{"formula": "berndtite (stannic sulfide)", "sg": "P-3m1, trigonal", "case": "Sb atom occupying a Sn lattice site, (0001)-oriented, in-plane biaxial strain of -1.6%, 1 of 18 sites doped", "xc": "r²SCAN+rVV10", "substitution energy [eV]": 1.33}
{"formula": "intermetallic LuAl3", "sg": "P63/mmc, hexagonal", "case": "Pb atom occupying an Al lattice site, on 1 of 18 sublattice sites", "xc": "GGA-PBEsol", "substitution energy [eV]": 1.03}
{"formula": "tungsten molybdenum selenide WMoSe4", "case": "Sb atom occupying a Se lattice site (next to 2 Mo and 1 W) in a sheet, on 1 of 24 sublattice sites", "xc": "PET-OMat-S (machine-learned potential)", "substitution energy [eV]": 1.44}
{"formula": "intermetallic Ni2AuSn", "sg": "P4/mmm, tetragonal", "case": "In atom occupying a Sn lattice site, on 1 of 8 sublattice sites", "xc": "GGA-PBE", "substitution energy [eV]": -0.13}
{"formula": "intermetallic Fe6PtPd", "sg": "P4/mmm, tetragonal", "case": "Ag atom occupying a Pt lattice site, on 1 of 4 sublattice sites", "xc": "PET-OMat-S (machine-learned potential)", "substitution energy [eV]": 1.67}
{"formula": "layered Li2MnO3", "sg": "C2/m", "case": "N substituting for O (site 2 of 2), 1 in 18", "xc": "r²SCAN", "substitution energy [eV]": 4.69}
{"formula": "tin silicide SnSi7", "sg": "P-43m, cubic", "case": "Bi atom occupying a Si lattice site (next to 3 Si and 1 Sn), on 1 of 28 sublattice sites", "xc": "GGA-PBE", "substitution energy [eV]": 1.31}
{"formula": "Zr2Ta5C7", "sg": "C2/m", "case": "P substituting for C (site 3 of 4), 1 in 21", "xc": "r²SCAN+D3(BJ)", "remark": "doubtful: it includes the strain energy of another functional's geometry", "substitution energy [eV]": 1.53}